{"formula": "SnPbSeTe", "sg": "I-4m2", "xc": "HSE03", "remark": "doubtful: it includes the strain energy of another functional's geometry", "mixing enthalpy with respect to P4/mmm Pb₂SeTe and P4/mmm Sn₂SeTe [meV atom⁻¹]": 3.889}